Ru(DMPD)2/(CH3)2NNH2 thermal ALD process for Ru on Ru(0001), doses: 10 Pa for 2 s then 100 Pa for 10 s, with 5 s purges, dmpd: 2,4-dimethylpentadienyl
functional: a mean-field microkinetic model on rev-vdW-DF2 (worse than guessing on published processes)
remark: this model missed its lab check; the model has no sink for the precursor's carbon, so any that stays limits growth; no growth of Ru, with solid C favoured; that may be false, as this functional puts deposition too far uphill
net Ru growth per cycle (100 °C): 0.00 atoms/nm²
net Ru growth per cycle (200 °C): 0.00 atoms/nm²
net Ru growth per cycle (300 °C): 0.049 atoms/nm²